Simulation summary

* rhombohedral HfMoS4 (hafnium molybdenum sulfide) in R3m: r2SCAN+D3(BJ) E_f -1.27 eV atom⁻¹
* rhombohedral LaAuO2 (lanthanum gold oxide) in R-3m, +1.5% biaxial (0001) strain at constant perpendicular cell length: BLYP total energy per atom referenced to zero strain 5.661 meV atom⁻¹, mean in-plane stress (negative in compression) 2.687 GPa
* monoclinic diindium pentatelluride (In2Te5) in C2/m: HSE06+D3(BJ) computed band gap 0.90 eV
* CNH6F in R3m, +1.5% biaxial strain in the (0001) plane: PET-OMAD-S+D3(BJ) (machine-learned potential) (remark: without LO-TO splitting) highest Γ-point phonon frequency 3036 cm⁻¹